Computed values

formula & system & theory & remark & activation barrier relative to the adsorbed reactant [eV] \\
\hline
RuCl2(CO)3* → RuCl(CO)3* + Cl* on Ru(0001) precovered with 11.8 Si/nm² & surface cell area 1.02 nm² & rev-vdW-DF2 & this method missed its lab check on clean surfaces' barriers; the surface itself rearranges; an adsorbed state may be short-lived; it may split as it lands; the layer has a lower arrangement that the search missed; an earlier saddle may be higher & 0.16 \\
Co(CH2CHCH2)(CO)3* → Co(CH2CHCH2)(CO)2* + CO* on H-precovered (15.4 nm⁻²) Co/Si-terminated CoSi(100) & surface cell area 1.56 nm² & optB88-vdW//rev-vdW-DF2 & the same calculation in rev-vdW-DF2 missed its lab check on clean surfaces' barriers; an adsorbed state may be short-lived & 0.28 \\